DFT results

| compound | case | theory | remark | result |
|---|---|---|---|---|
| Si(100)-(2×1), with one H on each dimer atom, after replacing 5.1 H per nm² by Br | 1.18 nm² cell | HSE06//r²SCAN+rVV10 | r2SCAN+rVV10 missed its lab check on level shifts | highest occupied level of the slab (relative to vacuum) -6.21 eV; lowest unoccupied level of the slab (relative to vacuum) -4.44 eV |
| fluorinated monoclinic HfO2(001), with 7.6 bridging F per nm² | 1.05 nm² cell | r²SCAN+rVV10 | - | highest occupied level of the slab (relative to vacuum) -8.08 eV; lowest unoccupied level of the slab (relative to vacuum) -3.29 eV |
| amorphous Al2O3 with 7.2 OH per nm² | inhibitor layer of aniline (bound by aniline + OH* → C6H6N* + H2O), 1.11 nm² cell, 0.9 molecules per nm² | r²SCAN+rVV10 | one patch of a glass that a learned potential made; the slab has a lower form | highest occupied level of the slab (relative to vacuum) -4.78 eV; lowest unoccupied level of the slab (relative to vacuum) -2.39 eV |
| OH-functionalized amorphous SiO$_{2}$ at 4.1 OH/nm² | etch step (*O)SiF3 + COF2(g) → *OCOF + SiF4(g) (COF2 breaking the last Si-O back bond; once the site has reacted with 2 HF), at the Si that starts bonded to F at 1.56, F at 1.57, F at 1.57 and O at 1.60 Å, whose 1.60 Å bond breaks, 1.45 nm² cell | r²SCAN+rVV10 | one patch of a glass that a learned potential made; one site of one small amorphous model; the surface is metastable, as it has a lower form | highest occupied level of the slab (after the step, with any gaseous product gone, relative to vacuum) -7.92 eV; lowest unoccupied level of the slab (after the step, with any gaseous product gone, relative to vacuum) -1.66 eV; change in the cell's outward dipole (after the step, with any gaseous product gone, from the surface before the step) 0.06 e Å |
| β-Si$_{3}$N$_{4}$(0001) terminated with 6.0 NH$_{2}$ and 6.0 NH groups per nm² | reaction N-SiH2Cl* + NH2 → N-SiHCl* + NH3 (hydrogen abstraction by a radical; following N-H* + SiH2Cl2 → N-SiH2Cl* + HCl; the grafted Si is bonded to one NH of the surface), 1.50 nm² cell | r²SCAN+rVV10 | - | highest occupied level of the slab (before the step, relative to vacuum) -4.70 eV; lowest unoccupied level of the slab (before the step, relative to vacuum) -0.74 eV; change in the cell's outward dipole (at the transition state, from the surface before the step) 0.18 e Å |
| Ge(100)-2×1 with the dangling bond of every dimer atom saturated by one H | etch step F2(g) → F (on a further Ge) + F (on the site's own Ge), with none of the surface's bonds parted (the first reaction of F2 near the Ge-Ge back bond of (*Ge)2GeF2; once the site has reacted with 1 HF), 1.28 nm² cell | r²SCAN+rVV10 | its k-points omit Γ, so the gap may be too wide | highest occupied level of the slab (before the step, relative to vacuum) -5.26 eV; lowest unoccupied level of the slab (before the step, relative to vacuum) -3.79 eV |
| H-covered 4H-SiC(000-1) | reaction Al(CH3)3(g) + H* → Al(CH3)2* + CH4(g) (exchange with a surface group; the two bonds swap partners) at a surface C atom, 0.98 nm² cell | r²SCAN+rVV10 | its k-points omit Γ, so the gap may be too wide | highest occupied level of the slab (before the step, relative to vacuum) -4.18 eV; lowest unoccupied level of the slab (before the step, relative to vacuum) -0.94 eV; highest occupied level of the slab (after the step, with any gaseous product gone, relative to vacuum) -4.41 eV |